First-principles data

## CuCoF3 [Pmn2_1]
r2SCAN+U results
density: 4.84 g/cm³
energy above competing phases: 110 meV/atom

## CoPd [P-6m2]
OFR2 results
density: 10.68 g/cm³
states at Fermi level: 0.94 per eV per atom

## Ir2Sb3O6 [P2_1/c], no spin
r2SCAN+rVV10 results
density: 10.07 g/cm³
cohesive energy: 4.75 eV/atom
states at Fermi level: 0.14 per eV per atom

## LaMnHfO5 [P2_1/c]
r2SCAN+U results
density: 7.65 g/cm³

## MnAl2Sn [Cmcm]
DFT-r2SCAN results
density: 5.26 g/cm³
energy above competing phases: 137 meV/atom
cohesive energy: 3.48 eV/atom
states at Fermi level: 0.39 per eV per atom

## rock-salt magnesium monoxide
DFT-r2SCAN results
density: 3.60 g/cm³
cohesive energy: 5.25 eV/atom
measured: density = 3.58 g/cm³ (periclase, 298 K), cohesive energy = 1000 kJ/mol, or 5.182 eV per atom (not a direct heat of vaporisation)

## RhIn3 [P4_2/mnm]
DFT-r2SCAN results
density: 8.37 g/cm³
energy above competing phases: -47 meV/atom
cohesive energy: 3.55 eV/atom
states at Fermi level: 0.19 per eV per atom

## Al2RhO5 [C2/c]
DFT-r2SCAN results
density: 5.36 g/cm³
energy above competing phases: 16 meV/atom
cohesive energy: 5.76 eV/atom
states at Fermi level: 0.15 per eV per atom

## Fe2Al5Ge3 [Pmma]
DFT-r2SCAN results
density: 4.67 g/cm³
energy above competing phases: 74 meV/atom
cohesive energy: 3.98 eV/atom
states at Fermi level: 0.23 per eV per atom

## LaPO4 [P213]
DFT-r2SCAN results
density: 4.76 g/cm³
cohesive energy: 6.33 eV/atom
measured: LaPO4 (monazite, P21/c): density = 5.08 g/cm³ (calculated from cell)

## Hg6Ti2VS6 [R-3]
DFT-r2SCAN results
density: 7.52 g/cm³
cohesive energy: 3.10 eV/atom
states at Fermi level: 0.42 per eV per atom

## InAsSe3 [Fdd2]
r2SCAN+rVV10 results
density: 5.42 g/cm³
energy above competing phases: -9 meV/atom
cohesive energy: 3.18 eV/atom